Simulation summary

PuMn$_{2}$Ba$_{2}$N$_{6}$ [R$\bar{3}$m, #166] | DFT-HSE06 | calculated band gap: 0.00 eV
C$_{44}$H$_{24}$N$_{4}$ [P$\bar{1}$, #2] | r2SCAN+rVV10 | mean electron mass: 3.00 electron masses
CdRh$_{3}$Lu$_{2}$ [P$\bar{3}$m1, #164] | DFT-r2SCAN | field gradient Vzz (Lu): 3.85 ×10²¹ V/m² | field gradient's asymmetry (Lu): 0.00 | quadrupole coupling size (Lu): 325 MHz | highest NQR line (Lu): 69.7 MHz | field gradient Vzz (Cd): -2.32 ×10²¹ V/m² | field gradient's asymmetry (Cd): 0.00
In$_{12}$ZnCa$_{3}$ [P4/mmm, #123] | DFT-r2SCAN | states at the Fermi level per eV per atom of its element (Ca 3d): 0.39 | states at the Fermi level per eV per atom of its element (Zn 3d): 0.008 | states at the Fermi level per eV per atom of its element (In 5s): 0.086 | states at the Fermi level per eV per atom of its element (In 5p): 0.30
Cd$_{2}$TlRb$_{2}$Br$_{7}$ [I4/mmm, #139] | r2SCAN+rVV10 | electron mass (in the ab plane): 0.29 m_e | electron mass (along c): 1.7 m_e
RbCuAlF6 [Pnma] | r2SCAN+U | volume: 13.2 Å³ per atom
Ta$_{4}$Mn$_{2}$Zn$_{3}$O$_{16}$ [P1, #1] | DFT-HSE06 | calculated band gap: 3.15 eV
Li2NiNpO6 [P1] | r2SCAN+U | mean Bader charge (Li): 0.90 e | mean Bader charge (Ni): 1.52 e | mean Bader charge (Np): 2.94 e | mean Bader charge (O): -1.04 e
CrMn$_{2}$Te$_{4}$ [Imma, #74] | r2SCAN+rVV10 | volume: 25.5 Å³ per atom
K$_{2}$Rb$_{2}$OAt$_{2}$ [I4/mmm, #139] | r2SCAN+rVV10 | electron mass (in the ab plane): 0.30 m_e | electron mass (along c): 0.31 m_e
MgTl$_{2}$Cs$_{3}$Br$_{9}$ [P$\bar{3}$m1, #164] | r2SCAN+rVV10 | permittivity at 633 nm (ε1): 4.1 | permittivity at 633 nm (ε2): 1.6
Rh$_{4}$Y$_{2}$Ge$_{3}$ [Cmce, #64] | DFT-r2SCAN | energy of formation: -0.90 eV per atom